With r²SCAN+rVV10, we obtain for triclinic V2O5·3H2O (P1) an incompressibility of 45 GPa.
Calculations on triclinic Nb9Mo2C9 (P-1) with r²SCAN yield an incompressibility of 241 GPa.